We ran r2SCAN meta-GGA on FeRh5Pt2 (#139) and found that its field gradient Vzz (Pt) is 2.58 ×10²¹ V/m² and its field gradient's asymmetry (Pt) is 0.00.